First-principles data

Q: What does r2SCAN+rVV10 give for the (0 0 1) face of PtGd (space group Pnma)?
A: The E_surf is 1.4 J m⁻².

Task: estimate the r2SCAN+rVV10 result for the (1 1 0) face of Ru2SrBa3O9 (space group C2/c) (remark: perhaps lowered by a distortion).
Answer: E_surf 1.2 J m⁻²

Task: estimate the DFT-r2SCAN result for the (1 0 0) face of hemimorphite (Zn4Si2O7(OH)2·H2O).
Answer: E_surf 0.7 J m⁻²

Q: What does DFT-r2SCAN give for the (0 0 1) face of NbHfGe (space group Pnma)?
A: The E_surf is 2.3 J m⁻².

Task: estimate the DFT-r2SCAN result for the (1 -1 0) face of Ti7HfO16 (space group P1).
Answer: E_surf 1.1 J m⁻²

Task: estimate the r2SCAN+D4 result for the (10-1) surface of TiSe3 (space group P21/m).
Answer: E_surf 0.3 J m⁻²

Task: estimate the r2SCAN+rVV10 result for the (1 0 0) face of In3SbS6 (space group P21/m).
Answer: E_surf 0.4 J m⁻²

Q: What does DFT-r2SCAN give for the (20-21) face of Al3ZnHf2 (space group P63/mmc)?
A: The E_surf is 1.8 J m⁻².

Task: estimate the DFT-r2SCAN result for the (1 1 2) face of Pt2ThSi2 (space group P4/nmm).
Answer: E_surf 1.4 J m⁻²

Q: What does DFT-r2SCAN give for the (10-11) face of Mo2Hf (space group P63/mmc)?
A: The E_surf is 2.9 J m⁻².

Task: estimate the r2SCAN+rVV10 result for the (001) surface of Nb3S2 (space group I4/mmm).
Answer: E_surf 0.3 J m⁻²

Task: estimate the DFT-r2SCAN result for the (1 0 0) face of Nb2C (space group Fd-3m).
Answer: E_surf 2.2 J m⁻²